First-principles data

Q: What does DD-r2SCAN give for S on O's site next to interstitial H in alpha-quartz SiO2 in P3221 (net spin 1 μB at charge 0 and 0 μB at charge -1, in a metastable form at charge -1) (remark: one charge is never the lowest (negative U); such values missed their lab check)?
A: The E_rel (q = 0, from the q = -1 geometry) is 2.77 eV and the E_rel (q = -1, from the q = 0 geometry) is 2.78 eV.

Task: estimate the r²SCAN result for Co at the Al position in rhombohedral LAO (net spin 2 μB at charge 0 and 3 μB at charge -1, in a metastable form at charge 0) (remark: a lower electronic state was found; such values missed their lab check).
Answer: E_rel (q = 0, from the q = -1 geometry) 1.00 eV, S (q = 0, from the q = -1 geometry) 18, 1D effective phonon energy ħΩ, charge 0, 0/-1 CCD 49 meV, E_rel (q = -1, from the q = 0 geometry) 1.07 eV, S (q = -1, from the q = 0 geometry) 19 and 1D effective phonon energy ħΩ, charge -1, 0/-1 CCD 49 meV

Task: estimate the r2SCAN+rVV10 with HSE06 band edges result for B at the Te position in Bi₃SbTe₆ in R3̄m (an ordered alloy, on the 3a site with 6 Bi neighbours at a mean 3.26 Å) (remark: an unsure finite-size correction; unreliable, as a larger cell changes the relaxation energy greatly; this method missed its lab check on levels).
Answer: dFC (electron capture, initial charge state +5) 0.11 eV and mean energy of the phonons coupled to electron capture by a center of charge +5 11 meV

Task: estimate the r²SCAN result for a B-vacancy complex in diamond (carbon) (net spin 1 μB at charge 0 and 2 μB at charge -1) (remark: such values missed their lab check).
Answer: E_rel (q = 0, from the q = -1 geometry) 0.14 eV, S (q = 0, from the q = -1 geometry) 2.0, 1D effective phonon energy ħΩ, charge 0, 0/-1 CCD 69 meV, E_rel (q = -1, from the q = 0 geometry) 0.14 eV, S (q = -1, from the q = 0 geometry) 2.0 and 1D effective phonon energy ħΩ, charge -1, 0/-1 CCD 69 meV

Q: What does HSE give for S on C's site next to interstitial C in 4H-SiC in P63mc (on the hexagonal site of C, net spin 0 μB at charge 0 and 1 μB at charge -1) (remark: it has rearranged away from the named sites; from an extrapolated curve; such values missed their lab check)?
A: The E_rel (q = -1, from the q = 0 geometry) is 0.41 eV and the S (q = -1, from the q = 0 geometry) is 6.9.

Q: What does HISS give for the Cl interstitial adjacent to a substitutional Bi impurity in silicon (net spin 0 μB at charge +2 and 1 μB at charge +1) (remark: one charge is never the lowest (negative U); the pair isn't bound at some charges; from an extrapolated curve; such values missed their lab check)?
A: The E_rel (q = +1, from the q = +2 geometry) is 0.16 eV and the S (q = +1, from the q = +2 geometry) is 10.

Q: What does DD-r2SCAN give for N at the O position in polar orthorhombic hafnia in Pca2₁ (on the O site with 3 Hf neighbours at a mean 2.10 Å, net spin 1 μB at charge +2 and 0 μB at charge +1, in a metastable form at charge +2) (remark: such values missed their lab check)?
A: The E_rel (q = +2, from the q = +1 geometry) is 1.41 eV, the S (q = +2, from the q = +1 geometry) is 40, the 1D effective phonon energy ħΩ, charge +2, +2/+1 CCD is 31 meV, the E_rel (q = +1, from the q = +2 geometry) is 1.48 eV, the S (q = +1, from the q = +2 geometry) is 40 and the 1D effective phonon energy ħΩ, charge +1, +2/+1 CCD is 32 meV.

Task: estimate the r²SCAN result for Ge at the Al position in aluminum arsenide (net spin 0 μB at charge +1 and 1 μB at charge 0) (remark: such values missed their lab check).
Answer: E_rel (q = +1, from the q = 0 geometry) 0.21 eV, S (q = +1, from the q = 0 geometry) 8.3, 1D effective phonon energy ħΩ, charge +1, +1/0 CCD 24 meV, E_rel (q = 0, from the q = +1 geometry) 0.19 eV, S (q = 0, from the q = +1 geometry) 7.7 and 1D effective phonon energy ħΩ, charge 0, +1/0 CCD 22 meV